| formula | system | functional | remark | d_min(O–Al) [Å] | longest O–Al bond length [Å] | distance from surface O to the bonded Al atom of the adsorbate [Å] |
|---|---|---|---|---|---|---|
| bare, unpassivated (0001) surface of the α polymorph of Al2O3 | surface O atom (bonded to 3 Al, and to Al of the adsorbate; level with the adsorbate-free surface's top heavy atom; one of 3 alike) beside reacted AlHMe2 (split into CH3Al (on O), H (on Al) and CH3 (on Al)), coverage 0.73 per nm² | r2SCAN+rVV10 | other products may be lower | 1.88 | 2.05 | 1.86 |